Calculated properties

Formula, Case, Theory, Remark, Result
beta-Si₃N₄, "oxygen on the nitrogen site next to a nitrogen vacancy, on the N site with 3 Si neighbours at a mean 1.73 Å and the N site with 3 Si neighbours at a mean 1.74 Å, net spin 0 μB at charge +2 and 1 μB at charge +1, in a metastable form at charge +1", HISS, "one charge is never the lowest (negative U); the pair isn't bound at some charges; from an extrapolated curve; such barriers missed their lab check, and real ones can be far lower", "height of the crossing point above the initial-state minimum in the configuration coordinate diagram, electron capture at q = +2 1.26 eV"
aqueous Si-O scission with H₃PO₄ as the etching species (Si(OSiH₃)(OH)₂-OSiH₃ cluster for SiO₂), "2 further explicit waters, etchant at 1 mol/L, associative path", ωB97M-V/C-PCM//B3LYP-D4, this method missed its lab check, maximum Gibbs energy rise from the reactants or any minimum to a later transition state at 25 °C 69.9 kJ mol⁻¹; log10 of the reaction rate per bond in 1/s from the Eyring equation at 25 °C with 1 M etchant 0.5
the gas-phase abstraction Sc(Me-amd)3 + H → Sc(CH3NC(CH3)NCH2)(Me-amd)2 + H2, "Me-amd: N,N'-dimethylacetamidinate", PBE0-D3(BJ)//ωB97X-D3(BJ), the same calculation in ωB97M-V missed its lab check on activation energies, "ΔH‡ (298 K, doublet path, vs. separated reactants) -10.1 kJ mol⁻¹"
SiH₄ on the Si-terminated (112) surface of tetragonal WSi₂ bearing 4.8 CH₃ species per nm², 1.24 nm² cell, rev-vdW-DF2, -, Bader net charge Q_ads 0.00 e; change in work function due to adsorption 0.00 eV; highest harmonic vibrational frequency of the adsorbate 2180 cm^-1
monoclinic HfO₂, "fluorine on the oxygen site next to niobium on the hafnium site, charge +1, spin 1/2, on the O site with 3 Hf at a mean 2.08 Å, about C1 symmetry, nucleus: O with 1 Nb at 2.14 Å and 3 Hf at 2.14 to 2.26 Å, 2.14 Å from the atom with the most spin", DD-PBE0 on HSE06 geometries, -, ¹⁷O A_iso 0.21 MHz; A_dip(¹⁷O) (A∥ = A_iso + 2A_dip) -4.35 MHz; ¹⁷O quadrupole coupling constant -0.97 MHz; spin density integrated over the atom's Voronoi cell 0.032 electrons
the aqueous cleavage of the Si-H bond of Si(SiH3)(SnH3)(OH)-H (a cluster model of SiGeSn) by F⁻, "3 further explicit waters, etchant at 1 mol/L, associative path", ωB97M-V/SMD//B3LYP-D4, this method missed its lab check, "maximum Gibbs energy rise from the reactants or any minimum to a later transition state at 25 °C 88.1 kJ mol⁻¹; log10 of the reaction rate per bond in 1/s from the Eyring equation at 25 °C with 1 M etchant -2.6; log_10 of the second-order transition-state theory rate constant per bond in M⁻¹ s⁻¹ (25 °C, dilute limit) -2.6"
adsorbed CH₄ on clean TaC(100), "coverage 0.78 per nm², intact", r2SCAN+rVV10, -, sum of the net atomic Bader charges over the adsorbate -0.03 e; adsorbate-induced work function change -0.15 eV
*H₂O + *Cl → *HCl + *OH on the mixed Si/Ti-terminated Ti₅Si₃(0001) surface, -, RPBE//rev-vdW-DF2, the program warned about an electronic state, "ETS − EIS, with the reactants adsorbed separately as the initial state 1.35 eV"
amorphous Al₂O₃/amorphous InGa₃Zn₂O₈ heterostructure, Zn atom (bonded to 5 O at 2.00 to 2.27 Å; bonded to the added O; 5.8 Å into the amorphous InGa3Zn2O8 from the interface) at interstitial O (charge 0; 6.4 Å into the amorphous InGa3Zn2O8 from the interface) in a stack, HSE06 ΔSCF, atoms' shifts narrowly missed their lab check; one small model of the interface; includes a wider rearrangement of the stack; atoms move off their sites, core-level shift (CLS) of Zn 2p from its mean binding energy inside the pristine (defect-free) amorphous InGa₃Zn₂O₈ 0.24 eV
Si, "aluminum substitutional next to an aluminum substitutional, net spin 0 μB at charge 0 and 1 μB at charge -1", r²SCAN, this method missed its lab check, trap level Et − Ev (−/0) 0.25 eV; trap depth Ec − Et (−/0) 0.53 eV
amorphous InGaZnO_x (In/Ga/Zn molar ratio 1/2/1), "Zn atom (bonded to 4 O; to 6 O without the defect; 2.67 Å from the defect) at an O vacancy holding two H (charge +2; as one H on metal and a hydroxyl; the missing O was bonded to 2 Ga and 1 Zn; nearest metals Ga at 1.6 Å, Zn at 2.7 Å, Ga at 2.8 Å, Ga at 2.8 Å and Ga at 3.1 Å)", LAK on r2SCAN geometries, such values missed their lab check; a learned potential made the glass, ⁶⁷Zn quadrupole coupling constant (C_Q) -15.0 MHz
SiH₂Cl₂ on the fluorinated (111) surface of bixbyite In₂O₃ carrying 10.1 F atoms per nm², "coverage 0.56 per nm², reacted: split into SiH2FCl (with F from the surface, unbound) and Cl (on In), 1 Si-Cl bond opened", rev-vdW-DF2//r2SCAN+rVV10, not checked against measurements; one of several forms of this termination; other products may be lower, "reaction energy for chemisorption from the gas, with reaction at the surface (negative = exothermic) -1.24 eV"